DFT results

[PBE] TiPdSi2 (Pmn21), (100) surface, 3.9 Å film: work function = 4.5 eV
[PBEsol] HfS8TaZr2, freestanding sheet: work function = 5.3 eV
[PBEsol] FeB-type SiTi (100) (Pnma, no. 62), thickness t = 9.7 Å: work function = 3.0 eV
[PBE] Ge3C (P3m1), (11-20) surface, 5.4 Å film: work function = 4.6 eV
[PBE+D3(BJ)] SnSSe, F substituting for S in a sheet, 25% F (remark: doubtful): work function = 5.0 eV
[PBEsol] CuO2Sr (001) (Cmcm, no. 63), thickness t = 5.9 Å: work function = 3.4 eV
[PBE] AuSn, thin (10-10)-oriented layer, ≈12 Å thick, Sn → Cd substitution at the outermost Sn sites: work function = 4.0 eV
[PBE] IrO4Ti (010) (Cmmm, no. 65), thickness t = 9.8 Å: work function = 5.8 eV
[PBE] Hf2S10Zr3, phosphorus-for-sulfur substitution (PS) (site 2 of 5) in a sheet, 1 of 20 replaced: work function = 6.2 eV
[PBEsol] Cd3Nb, thin (111)-oriented layer, ≈12 Å thick, Cd → Zn substitution at the outermost Cd sites: work function = 3.9 eV
[PBE] InN2Sc (110) (P4/mmm, no. 123), thickness t = 9.2 Å: work function = 3.7 eV
[PBEsol] Pd2Si (10-10) (P-62m, no. 189), thickness t = 16.8 Å: work function = 4.8 eV [lab value: Pd2Si (P-62m): work function 5.1 eV]
[PBEsol] epsilon-Ag3Sn (100) (Pmmn, no. 59), thickness t = 7.2 Å: work function = 4.5 eV
[PBE] PRu2Sb (010) (Pmn2_1, no. 31), thickness t = 19.4 Å: work function = 4.4 eV
[r2SCAN] NiPd (11-20) (P-6m2, no. 187), thickness t = 6.6 Å: work function = 4.5 eV
[r2SCAN+SOC] Li2AuP (P63/mmc), (0001) surface, 11.7 Å film: work function = 1.7 eV
[PBE] PSi, neutral phosphorus vacancy (VP) (site 2 of 3) in a sheet, supercell of 36 atoms (remark: doubtful): work function = 5.3 eV
[PBE] C2TaV (110) (P4/mmm, no. 123), thickness t = 8.7 Å: work function = 3.8 eV
[PBE] Pb4SnSe5 (I4/mmm), (100) surface, 6.4 Å film: work function = 3.8 eV
[PBEsol] Ba3Sr (110) (Fm-3m, no. 225), thickness t = 10.3 Å: work function = 2.5 eV
[PBEsol] OsS2 (100) (Pnnm, no. 58), thickness t = 13.5 Å: work function = 5.0 eV
[PBE] Co2ScSi2 (100) (I4/mmm, no. 139), thickness t = 5.6 Å: work function = 4.5 eV
[r2SCAN] hcp Ru (10-10) (P6_3/mmc, no. 194), thickness t = 9.3 Å: work function = 4.7 eV [lab value: work function 4.6 eV (single crystal, (10-10) face, recommended from several methods)]
[PBE+D3(BJ)] ScNbSe4 (P2/m), sheet, 1 layer: work function = 5.6 eV